Simulation summary

- a shorted capacitor of polar (Pca21) Hf0.5Zr0.5O2 (001) between Ti-ended TiN(111) electrodes, 8 cation planes thick, ordered alloy, rock-salt TiN strained to fit the film, abrupt single-domain model, polarization counted from cubic fluorite, with 1/6 O removed for each outermost cation at its top interface, polarized away from the top interface, at the interface that the polarization points away from: r²SCAN+rVV10 (remark: not checked against measurements; the film became distorted at an interface) 2D density of O(film)···Ti(electrode) close contacts 18.9 per nm², smallest interatomic separation between film-side O and electrode-side Ti 2.05 Å, mean contact distance between the film's oxygen and the electrode's titanium atoms 2.16 Å, 2D density of Hf(film)···Ti(electrode) close contacts 12.6 per nm², smallest interatomic separation between film-side Hf and electrode-side Ti 2.90 Å, mean contact distance between the film's hafnium and the electrode's titanium atoms 3.40 Å